Computed values

Co3Zn (space group P4/mmm) was studied in PBEsol+SOC, where its N(E) within ~0.2 eV of E_F equals 1.180 states/eV per atom, its largest local spin magnetic moment μ_spin equals 1.655 Bohr magnetons and its largest absolute orbital contribution to an atom's magnetic moment equals 0.087 Bohr magnetons.
A thin film exposing the (110) face of CuFe2Zr3 (about 9 Å thick, with Au for the outermost Cu) was studied in SOGGA, where its work function φ equals 4.05 eV.
A neutral v_Li center in BaLiSb (space group P6_3/mmc) (24-atom cell) was studied in HSE06 hybrid DFT, where its calculated width of the largest electronic gap close to E_F equals 1.152 eV and its calculated electronic gap between occupied and empty levels equals 0.000 eV.
Within DFT (PBEsol), a Ge_Sn center in Ag3Se3Sn (space group R-3) (1 in 4) is found to have a substitutional energy of 0.60 eV.
Bi substituting for Sn in SrMgAlSn2 (space group I-4m2) (1 in 10) was studied in r2SCAN+SOC, where its N(E) within ~0.4 eV of E_F equals 0.307 states/eV per atom.
Within HSE06 hybrid DFT, Nb3Pd2 (space group I4/mmm) is found to have a calculated electronic band gap of 0.00 eV.
The (100) surface of GaAl4P2As3 (space group Imm2) (7.9 Å film) was studied in HSE06 hybrid DFT, where its valence band maximum below the vacuum level equals 5.88 eV.
Within r2SCAN meta-GGA, a Sb_Po center in La2PoS2 (space group P-3m1) (1 in 6) is found to have a length of lattice vector a of 4.751 Å, a lattice constant c of 7.999 Å, a ⟨d⟩ from the doped site to its 6 NNs of 3.480 Å and a change in average atomic volume of -0.124 %.
Within v2-sregTM, TaBSe (space group R-3m) is found to have a N(E) within ~0.2 eV of E_F of 0.192 states/eV per atom.
An I_S center (site 4 of 4) in 6R-tantalum(IV) sulfide (space group R3m) (1 in 16) was studied in r2SCAN+D3(BJ)+SOC, where its N(E) within ~0.4 eV of E_F equals 0.518 states/eV per atom.
AlGaN2Ti4 (space group P-6m2) was studied in r2SCAN meta-GGA, where its cell volume per atom equals 13.0 Å³ per atom.
The (110) surface of Mn3Co (space group Fm-3m) (6.0 Å film) was studied in r2SCAN meta-GGA, where its surface energy per unit area equals 1.79 J/m².
Within HSEsol+SOC, Mo2Ta3W(1 0 0) (space group Cmmm) (9.2 Å film) (remark: doubtful) is found to have a N(E) within ~0.2 eV of E_F of 0.650 states/eV per atom.
The (110) surface of MgHfPt2Sb2 (space group I-42d) (6.7 Å film) was studied in r2SCAN meta-GGA, where its surface energy per unit area equals 1.33 J/m².
Within DFT (PBEsol), Co4FeNi8(1 0 0) (space group C2/m) (7.8 Å film) is found to have a surface energy per unit area of 2.97 J/m².
Hf3Zr2ScCoBi2 (space group Ama2) was studied in DFT (PBEsol), where its cell volume per atom equals 21.0 Å³ per atom.
Within DFT-LDA, RuSn3Y(1 0 0) (space group I4mm) (7.0 Å film) (remark: doubtful: the cell's symmetry or starting geometry may have kept it from a lower structure) is found to have a work function φ of 4.44 eV.
A neutral v_Rb center (next to 2 Br, 3 Cl and 1 H) in BrCl2HRb4 (space group P2/m) (32-atom cell, from the pure elements) was studied in r2SCAN meta-GGA, where its E_form equals 3.69 eV.
Within DFT (PBEsol), NaCl-type indium(III) arsenide is found to have a formation enthalpy of -0.07 eV per atom. In the lab, InAs (F-43m) shows a formation enthalpy of -58.6 kJ/mol (298 K).
Within HSE06 hybrid DFT, a neutral v_Sb center (site 2 of 2) in CsMg2NaSb2 (space group P4mm) (24-atom cell, from the pure elements) (remark: doubtful: it includes the strain energy of another functional's geometry) is found to have an E_form of 3.17 eV.
A Na_Rb center in rubidium triiodide (space group Pnma) (1 in 8) was studied in DFT (PBEsol), where its substitutional energy equals 0.84 eV.
Within LDA+U, CrCs2F6Na(1 1 0) (space group Fm-3m) (9.2 Å film) is found to have a magnetization M of 0.30 μB/atom.
Within r2SCAN meta-GGA, a neutral v_Br center in BrTe2Tl5 (space group I4/mcm) (32-atom cell, from the pure elements) is found to have an E_form of 2.91 eV.
Within HSE06 hybrid DFT, a thin film exposing the (001) face of LuSn2 (about 8 Å thick, with Y for the outermost Lu) is found to have a work function φ of 3.83 eV.